DFT results

crystal  symmetry  case  functional  average DOS within approximately ±0.4 eV of the Fermi level [states/eV per atom]
tetragonal Pd$_{4}$Ru$_{2}$Sc$_{3}$Zr$_{3}$  I4/mmm  +1.6% biaxial strain in the (110) plane  TM  0.700